Calculated properties

| Compound | Symmetry | System | Theory | Result |
|---|---|---|---|---|
| Mg5PdAg4 | P4/mmm, #123 | - | DFT (PBEsol) | ΔHf -0.34 eV per atom |
| cubic Laves phase TaCr2 | - | point defect Re(Ta), 1-in-8 replacement | DFT (r2SCAN) | a-axis length 6.867 Å; average of the 16 shortest interatomic distances from the doping site 2.867 Å; change in average atomic volume -1.159 % |
| RuCo2Ni2RhAl6 | Pmm2, #25 | - | hybrid DFT (HSE06) | net magnetization 0.14 μ_B/atom |
| BaAu2SiSe4 (001) | I222, #23 | 12.4 Å thick film | r²SCAN+rVV10 | electron affinity 3.76 eV |